HSE06+BSE predicts that Hf₃O₈Zr in P4̄m2 (under biaxial strain of -2.25% in the (100) plane) has a refractive index n at 589 nm with electron-hole interaction of 2.288. HSE06+BSE predicts that GeHf₃O₈ in Pmmm has a refractive index n at 589 nm with electron-hole interaction of 2.122. HSE06+BSE predicts that Ge₂HfO₈Ti in Cmmm has a refractive index n at 589 nm with electron-hole interaction of 2.237. Experiment gives unstrained MgSe (phase not stated) a refractive index of 2.42 (at 589 nm). HSE06+BSE gives B4 MgSe (under biaxial strain of +0.75% in the (112̄0) plane) a refractive index n at 589 nm with electron-hole interaction of 2.441. HSE06+BSE gives BAl2N3 in Cmc21 a refractive index n at 589 nm with electron-hole interaction of 2.171. Measurements on unstrained HfO2 (phase not stated) find a refractive index of 2.08 (at 480 nm). HSE06+BSE predicts that HfO₂ in P4₂/nmc (uniaxial strain ∥ [001]: +1.5%) has a refractive index n at 589 nm with electron-hole interaction of 2.245. HSE06+BSE gives Al₂BInN₄ in P4̄2m (at 7.5 gigapascals) a refractive index n at 589 nm with electron-hole interaction of 2.405. HSE06+BSE predicts that O₅Sr₄Zn in I4 has a refractive index n at 589 nm with electron-hole interaction of 2.027.